According to r²SCAN, tetragonal MgHfPd4Zn2 (space group P4/mmm) has a permittivity at 633 nm (ε1) of -2.2 and a permittivity at 633 nm (ε2) of 13.
According to r²SCAN, Nb12AuAl3 (space group Pmmm) has a permittivity at 633 nm (ε1) of -7.7 and a permittivity at 633 nm (ε2) of 30.
According to r²SCAN, AlB2-type YB2 (space group P6/mmm) has a permittivity at 633 nm (ε1) of 4.5 and a permittivity at 633 nm (ε2) of 8.3.
According to r²SCAN, tetragonal Nb3IrPt2 (space group P4/mmm) has a permittivity at 633 nm (ε1) of -3.0 and a permittivity at 633 nm (ε2) of 33.
At the r²SCAN level, cubic Fe2TaGe (space group Fm-3m) shows a permittivity at 633 nm (ε1) of 14 and a permittivity at 633 nm (ε2) of 21.
At the r²SCAN level, orthorhombic Pt5Al2Si (space group Pbam) shows a permittivity at 633 nm (ε1) of -1.8 and a permittivity at 633 nm (ε2) of 15.
At the r2SCAN+rVV10 level, monoclinic Sn6Te3Se2S (space group C2/m) shows a permittivity at 633 nm (ε1) of -4.5 and a permittivity at 633 nm (ε2) of 58.
At the r²SCAN level, tetragonal SbAs2P (space group P4mm) shows a permittivity at 633 nm (ε1) of -16 and a permittivity at 633 nm (ε2) of 28.
At the r²SCAN level, tetragonal VCuSb (space group P4/nmm) shows a permittivity at 633 nm (ε1) of 7.2 and a permittivity at 633 nm (ε2) of 18.
According to r²SCAN, PdAu8Zn2 (space group C2/m) has a permittivity at 633 nm (ε1) of -11 and a permittivity at 633 nm (ε2) of 9.2.
According to r²SCAN, tetragonal Hf4ZrZn5 (space group P4/mmm) has a permittivity at 633 nm (ε1) of 6.1 and a permittivity at 633 nm (ε2) of 27.
According to r²SCAN, Sc3Ni4As4 (space group Immm) has a permittivity at 633 nm (ε1) of 3.3 and a permittivity at 633 nm (ε2) of 21.
At the r²SCAN level, orthorhombic Ca2Cu2Si3 (space group Cmcm) shows a permittivity at 633 nm (ε1) of 8.3 and a permittivity at 633 nm (ε2) of 11.
According to r²SCAN, SrSi2 (space group P4332) has a permittivity at 633 nm (ε1) of 18 and a permittivity at 633 nm (ε2) of 23.
According to r2SCAN+rVV10, PdAlTe4 (space group C2/m) has a permittivity at 633 nm (ε1) of -13 and a permittivity at 633 nm (ε2) of 20.
At the r²SCAN level, tetragonal BaCa2Ag2 (space group I4/mmm) shows a permittivity at 633 nm (ε1) of -10 and a permittivity at 633 nm (ε2) of 6.0.
At the r²SCAN level, AuSbTeO6 (space group P-31c) shows a permittivity at 633 nm (ε1) of 4.1 and a permittivity at 633 nm (ε2) of 1.8.
At the r²SCAN level, monoclinic Y3Sc2S7 (space group C2/m) shows a permittivity at 633 nm (ε1) of 5.1 and a permittivity at 633 nm (ε2) of 0.62.
At the r²SCAN level, tetragonal CaRh2Ga2 (space group P4/mbm) shows a permittivity at 633 nm (ε1) of 0.10 and a permittivity at 633 nm (ε2) of 17.
According to r²SCAN, tetragonal ScPt2In7 (space group I4/mmm) has a permittivity at 633 nm (ε1) of -1.4 and a permittivity at 633 nm (ε2) of 26.
At the r²SCAN level, SrPdPtGa5 (space group Imm2) shows a permittivity at 633 nm (ε1) of -12 and a permittivity at 633 nm (ε2) of 22.
According to r²SCAN, Y3Ni2Ru (space group P4/mmm) has a permittivity at 633 nm (ε1) of -4.1 and a permittivity at 633 nm (ε2) of 13.
According to r²SCAN, orthorhombic Y5MgZn6 (space group Immm) has a permittivity at 633 nm (ε1) of 2.3 and a permittivity at 633 nm (ε2) of 18.
At the r²SCAN level, hexagonal YNi6As4 (space group P-6m2) shows a permittivity at 633 nm (ε1) of 2.4 and a permittivity at 633 nm (ε2) of 14.
According to r²SCAN, B2 ZrOs has a permittivity at 633 nm (ε1) of 23 and a permittivity at 633 nm (ε2) of 22.
At the r²SCAN level, tetragonal CoRuGa2 (space group P4/mmm) shows a permittivity at 633 nm (ε1) of -0.53 and a permittivity at 633 nm (ε2) of 15.
At the r²SCAN level, monoclinic La2PdAg (space group P2_1/m) shows a permittivity at 633 nm (ε1) of -3.6 and a permittivity at 633 nm (ε2) of 12.
According to r²SCAN, orthorhombic Ca5Al (space group Cmmm) has a permittivity at 633 nm (ε1) of -9.1 and a permittivity at 633 nm (ε2) of 11.
According to r²SCAN, Hf2IrZn (space group P21/m) has a permittivity at 633 nm (ε1) of 2.9 and a permittivity at 633 nm (ε2) of 20.
According to r²SCAN, orthorhombic Y5AsS4 (space group Immm) has a permittivity at 633 nm (ε1) of -4.1 and a permittivity at 633 nm (ε2) of 1.4.
At the r²SCAN level, orthorhombic Ta2Au (space group Fmmm) shows a permittivity at 633 nm (ε1) of -2.1 and a permittivity at 633 nm (ε2) of 24.
At the r²SCAN level, Nb2Ru5GaSi2 (space group P4/mbm) shows a permittivity at 633 nm (ε1) of 7.1 and a permittivity at 633 nm (ε2) of 25.